Crystal; Symmetry; Case; experiment; Functional; Result
TiMnAg6; P4/mmm; on the lattice of TiMnPd6; -; PBEsol; net spin moment 0.71 μB/atom
CuLuO2; R-3m; ε_[1-100] = -1.6%, uniaxial; -; HSE06; "calculated direct band gap 4.131 eV; ΔE vs. the undeformed cell 2.187 meV atom⁻¹; uniaxial stress (tension positive) -2.635 GPa"
carbon dioxide; P42/mnm; under 4 GPa pressure; CO2 (solid, Pa-3) at ambient pressure: Young's modulus = 13.12 GPa (80 K); LDA; "arithmetic mean of the Voigt and Reuss shear moduli 14.01 GPa; isotropic Young's modulus in the Voigt–Reuss–Hill (VRH) scheme 37.49 GPa; c11 43.70 GPa; c12 36.01 GPa; c13 33.30 GPa"
Au6MnTi; P4/mmm; -; -; BEEF-vdW; "electronic density of states near the Fermi level (within about 0.2 eV) 0.795 states/eV per atom; DOS spin polarization near EF 11.70 %; maximum site-projected spin moment 4.235 μB"